1. 4H-carborundum, Ru-on-Si substitution, 4H polytype, charge +1, spin 1/2, on the hexagonal site of Si, about C1 symmetry, nucleus: Si with 4 C at 1.87 to 1.90 Å, 3.11 Å from the atom with the most spin: HSE06 (remark: sensitive to the k-mesh; rough, as it's sensitive to the k-mesh; the isotropic part lacks core polarization) ²⁹Si a_iso -15.3 MHz, anisotropic part b of the silicon-29 hyperfine interaction (where A∥ = a + 2b) -2.35 MHz
2. diamond cubic elemental silicon (space group Fd-3m, no. 227), substitutional Zn dopant paired with a Cr interstitial defect, charge +1, spin 3/2, about C3v symmetry, nucleus: Si with 4 Si at 2.35 to 2.37 Å, 6.03 Å from the atom with the most spin, mean of 6 alike: PBEsol on HSE06 geometries (remark: may be spin-contaminated; the isotropic part lacks core polarization) ²⁹Si a_iso 1.04 MHz, anisotropic part b of the silicon-29 hyperfine interaction (where A∥ = a + 2b) 0.53 MHz